compound  system  functional  remark  energy of formation for charge state -2 [eV]
oxygen interstitial (O_i) in low-density amorphous InGaZnO4, density 5.53 g/cc  peroxide dumbbell when relaxed at charge 0, O–Zn 1.96 Å and O–In 2.13 Å at one end, O–In 2.18/2.24/2.33 Å at the other, εF at CBM, vs. ½O2  HSE  a learned potential made the glass; not checked against measurements, and a related check on crystals missed; one site in one model; includes a lasting rearrangement of the glass  -0.89